We ran DFT (PBEsol) on WZ InP (remark: doubtful) and found that its static dielectric constant ε_0 is 14.3. Measurements on InP (cubic, F-43m) find a static permittivity of 12.6. We ran HSE06 hybrid DFT on NiAs-type SeTi (under biaxial strain of +1% in the (11-20) plane) and found that its lowest optical-branch frequency at the BZ center (negative for an imaginary mode) is 173.3 cm⁻¹. When In2S3SnTe2 (#1) is calculated with r2SCAN meta-GGA (remark: doubtful), the relative permittivity ε_r (electronic contribution, averaged over directions) is 5.942 and the polarization-averaged long-wavelength refractive index is 2.438. We ran PBEsol+DMFT on C2SiTi (#115) (pressurized to 10 GPa) and found that its largest long-lived d-shell local moment in the paramagnetic state is 0.000 μB and its largest instantaneous d-shell magnetic moment is 1.445 μB. When ZrS2Br2 (C2/m) is calculated with BEEF-vdW (remark: doubtful), the CBM effective mass is 2.94 m₀. We ran r2SCAN meta-GGA on Zn2SnSe4 (I-4) (at 1.5 GPa) (remark: without LO-TO splitting) and found that its highest optical phonon frequency at Γ is 249 cm⁻¹. When AlMn4Tl (#65) is calculated with r2SCAN+rVV10, the DOS within ~0.2 eV of E_F is 0.908 states/eV per atom. When AlAsGa5P5 (#156) is calculated with r2SCAN+rVV10, the V/N is 20.5 Å^3/atom.